First-principles data

the gas-phase ion-pair formation e⁻ + TiH3 → TiH2⁺ (rearranged) + H⁻ + e⁻ / B2GP-PLYP-D3(BJ)//ωB97X-D3(BJ) (remark: not checked against measurements) / thermochemical threshold energy at 0 K 8.78 eV
β-Si3N4(0001) with 6.0 surface NH2 and 6.0 surface NH species per square nanometre, reaction N-Si(SiCl3)Cl2* + H → N-Si(SiCl3)Cl* + HCl (ligand's removal by a hydrogen atom; following N-H* + Si2Cl6 → N-Si(SiCl3)Cl2* + HCl; the grafted Si is bonded to one NH of the surface; SiCl3 = trichlorosilyl), surface cell area 1.50 nm² / r²SCAN+rVV10 (remark: not checked against measurements) / activation barrier (from the adsorbed state) 0.52 eV / transition-state energy (relative to the separated reactants) 0.41 eV / reverse barrier (from the adsorbed products) 0.47 eV / overall barrier (largest rise from any state to a later one, desorption included) 0.52 eV
monoclinic HfO2(010) between W(110) electrodes with 5.6 more O per nm², O atom (bonded to 3 W at 2.21 to 2.40 Å and 2 Hf at 2.29 to 2.36 Å; 1.5 Å into the monoclinic HfO2(010) from the electrode's outer plane) in a stack / r²SCAN ΔSCF (remark: atoms' shifts narrowly missed their lab check; one small model of the interface; the shift's zero is unsure by a few tenths of an eV) / core-level O 1s binding-energy shift (relative to the mean line 3 to 5.5 Å from the metal in the monoclinic HfO2(010)) 0.16 eV
the reaction Ti(NH)I4* + H* → Ti(NH)I3* + HI* on N/Ti-terminated TiN(100) / harmonic transition-state theory on optB88-vdW//rev-vdW-DF2 (remark: the same calculation in rev-vdW-DF2 missed its lab check on barriers; the barrier may be too low, as DFT didn't follow the whole path) / log10 of the forward rate constant in s⁻¹ (200 °C, per site at unit coverages) -0.6 / log10 of the forward rate constant in s⁻¹ (300 °C, per site at unit coverages) 1.8 / log10 of the forward rate constant in s⁻¹ (400 °C, per site at unit coverages) 3.5 / log10 of the backward rate constant in s⁻¹ (300 °C, per site at unit coverages) 3.4
1.5×10²¹ cm⁻³ Te-doped Si3Ge (P-4m2 host, Ge-site dopant fraction 12.5%), non-SOC calculation, ordered alloy host at its undoped r2SCAN lattice constants, periodic neutral impurity array / LAK on r²SCAN geometries (remark: not checked against measurements) / Fermi level above the conduction band edge (undoped host with as many electrons in rigid bands) 0.673 eV / density of states at the Fermi level (undoped host with as many electrons in rigid bands) 9.9e+21 per eV per cm³
low-density non-crystalline InGaZnO4 (mass density 4.75 g/cm³), O atom (bonded to 2 In and 2 Zn; 3.98 Å from the defect) at interstitial H (charge -1; as H on metal; nearest metals In at 1.9 Å, In at 2.1 Å, In at 2.8 Å, In at 2.8 Å and Zn at 2.9 Å) / LAK on r²SCAN geometries (remark: such values missed their lab check; a learned potential made the glass; the structure isn't a minimum in HSE06; usually not the lowest form at this charge) / quadrupole coupling C_Q of ¹⁷O 2.49 MHz
diamond (C), (S_C + H_i) complex, charge +1, atom: C with 3 C at 1.51 to 1.56 Å and 1 S at 1.71 Å, 1.7 Å from the defect / HSE06 ΔSCF on r²SCAN geometries (remark: such values missed their lab check) / core-level C 1s binding-energy shift (relative to the perfect crystal) 0.98 eV
amorphous In-Ga-Zn oxide (In:Ga:Zn = 1:2:1), Ga atom (neighbours O at 1.86, 1.91, 1.91, 2.03 and 2.20 Å; nearest metal Zn at 2.87 Å; 2.96 Å from the defect) at interstitial H (charge 0; as H on metal; nearest metals Zn at 1.9 Å, Ga at 2.7 Å, Ga at 3.0 Å, Ga at 3.2 Å and Zn at 3.4 Å) / HSE06 on r²SCAN geometries (remark: a learned potential made the glass; the structure isn't a minimum in HSE06; this method's Ga and In couplings were 30 to 70% too small in two measured radicals; the isotropic part lacks core polarization; this form is never the stable one in HSE06) / isotropic ⁶⁹Ga hyperfine coupling -24.0 MHz / principal ⁶⁹Ga hyperfine value (smallest in size) -23.2 MHz / principal ⁶⁹Ga hyperfine value (middle in size) -24.1 MHz / principal ⁶⁹Ga hyperfine value (largest in size) -24.8 MHz
O vacancy near the interface between amorphous HfO2 and monolayer WSe2, HfO2 on top, a-HfO2 side, 1.5 Å from interface 2, site with 3 Hf nearest neighbors / HISS (remark: one site in one model; one charge is only metastable; a nearby site is lower; a lower state of another sort isn't counted; a lower structure may be missing; the same calculation in HSE06 missed its lab check) / transition level above valence band of monolayer WSe2 (+2/+1) 1.91 eV
amorphous oxide with a metal composition of In:Ga:Zn = 2:1:2, O atom (bonded to 2 In and 1 Zn; 3.53 Å from the defect) at interstitial H (charge +1; as a hydroxyl; nearest metals In at 2.6 Å, Zn at 2.7 Å, In at 2.7 Å, In at 2.7 Å and In at 2.8 Å) / DFT (r2SCAN) (remark: such values missed their lab check; a learned potential made the glass) / quadrupole coupling C_Q of ¹⁷O 4.91 MHz / field-gradient asymmetry η 0.38
the gas-phase dissociative electron attachment e⁻ + nBuOH → nPr + CH2OH⁻, parent molecule: 1-butanol / ωB97M-V//ωB97X-D3(BJ) (remark: not checked against measurements) / thermochemical threshold energy at 0 K 3.83 eV
fluorinated (-111) facet of m-ZrO2 carrying 18.0 F per square nanometre, reaction Zr(acac)3* + F* + Sn(acac)2(g) → Zr(acac)4* + SnF(acac)(g) at a top Zr atom (originally bonded to already come out onto the surface, 6.4 Å from its site, and has 6 F), after surface restructuring, in a cell of 1.33 nm² / RPBE//r²SCAN+rVV10 (remark: not checked against measurements; a state may be metastable; crowded by its periodic images; includes a rearrangement of the surface; the surface has many rebuilt forms, and lower ones may exist; the surface is metastable, as it has a lower form) / reaction energy of the ligand's uptake 0.67 eV
the gas-phase ion-pair formation e⁻ + Ag(Me-amd) → Ag⁺ + Me-amd⁻ + e⁻, Me-amd: N,N'-dimethylacetamidinato / PBE0-D3(BJ)//ωB97X-D3(BJ) (remark: not checked against measurements) / thermochemical threshold energy at 0 K 7.81 eV
C2H2 adsorbed on Si-terminated TaSi2(10-12) / rev-vdW-DF2 (remark: this method missed its lab check) / adsorption energy (negative if bound) -2.63 eV / formation energy (against CH4(g) and H2(g)) 1.87 eV
Ba3Cd2As4 (space group C2/m), r2SCAN structure, axes b < c < a / r²SCAN + Boltzmann transport with a constant relaxation time (remark: this method missed its lab check on Hall coefficients for a constant mean free path; without dispersion, so weakly bound layers or chains may lie too far apart; its Fermi surface is small, so slight doping could change this greatly; it has a gap, or nearly one, in some functional, so may be no metal; a component's sign depends on the scattering that is assumed; so anisotropic that a polycrystal's value can lie far from the mean) / ordinary weak-field Hall coefficient at 295 K (negative if electron-like) (averaged over directions) 139 ×10⁻¹⁰ m³/C
H-covered Si(001)-2×1, reaction SiH3CH3(g) + H* → SiH2CH3* + H2(g) (exchange with a surface group; the two bonds swap partners) at a surface Ge atom next to Si, 2.36 nm² cell / HSE06-D3(BJ)//r²SCAN+rVV10 (remark: its k-points omit Γ, so the gap may be too wide) / lowest unoccupied level of the slab (after the step, with any gaseous product gone, relative to vacuum) -3.11 eV